Calculated properties

| Compound | Symmetry | Theory | Remark | Formation energy per atom [eV atom⁻¹] |
|---|---|---|---|---|
| Pb1 Sb2 Si1 | R3m | MACE-MPA-0 (machine-learned potential) | doubtful: it includes the strain energy of another functional's geometry | 0.22 |
| Al1 Ga1 In1 Sb3 | Imm2 | PBE+D3 | doubtful: it includes the strain energy of another functional's geometry | -0.13 |